one-shot HSE06 on r²SCAN+rVV10 orbitals and geometries predicts that a freestanding (112)-oriented tetragonal HfO2 (P42/nmc) thin film with a thickness of 5 cation layers (indexing cell: 3.6 × 3.6 × 5.2 Å, adsorbates: none, symmetry: constrained) (remark: not checked against measurements; keeps its phase only while its symmetry is held; the k-mesh can miss a band edge) has an ionization energy averaged over both surfaces of 6.23 eV, an electron affinity E_vac − EC (avg. of both sides) of 1.34 eV and a calculated bandgap (counting any surface states) of 4.89 eV. one-shot HSE06 on r²SCAN+rVV10 orbitals and geometries predicts that a free-standing (110) film of 16 cation layers cut from monoclinic (P21/c) Hf0.5Zr0.5O2 (Hf and Zr in alternate planes, bare) (remark: this method missed its lab check; the k-mesh can miss a band edge) has an ionisation energy from the bulk band edge (face with the higher vacuum level) of 6.97 eV and an ionisation energy I from bulk Ev at the face with lower E_vac of 6.81 eV. one-shot HSE06 on r²SCAN+rVV10 orbitals and geometries predicts that a substrate-free ZrO2 film with a thickness of 8 cation layers, cut parallel to the (011) plane of the polar Pca21 crystal (polar axis along c, 1 H2O adsorbed on each surface per 38 Å² cell) (remark: this method missed its lab check; it may have no barrier to the lower form; sensitive to the arrangement of H; only metastable; the k-mesh can miss a band edge) has a bulk-based ionization potential (IP) of the positive polar face of 6.67 eV and an ionisation potential from the bulk valence band maximum at the negatively polarised face of 8.60 eV.